According to r2SCAN meta-GGA, a Ga atom (bonded to 5 O; 3.14 Å from the defect) at an O vacancy holding two H (charge +2; as one H on metal and a hydroxyl; the missing O was bonded to 3 In and 1 Zn; nearest metals In at 2.1 Å, In at 2.1 Å, In at 2.6 Å, Zn at 2.7 Å and Ga at 3.2 Å) in a-InGaZnO₄ model prepared by cooling at 3 K/ps (remark: such values missed their lab check; a learned potential made the glass; the sign means little, as η is near 1) has a ⁷¹Ga quadrupole coupling constant (C_Q) of -16.7 MHz and an asymmetry ηQ of the quadrupole coupling tensor of 0.90.

At the HSE06-D3(BJ)//r2SCAN+rVV10 level, the reaction O-H* + Ru(acac)3 → O-Ru(acac)2* + Hacac (Ru(acac)3 = tris(acetylacetonato)ruthenium) at a full inhibitor layer of acetic acid (bound by AcOH + OH* → C2H3O2* + H2O; 3.4 per nm²) on amorphous SiO₂ with 4.1 OH/nm² (A = 1.45 nm² per cell) (remark: not checked against measurements; one patch of a glass that a learned potential made; the slab has a lower form) shows an E(adsorbed products) − E(separated reactants) of 0.76 eV and an overall reaction energy, separated reactants to separated products of 0.96 eV.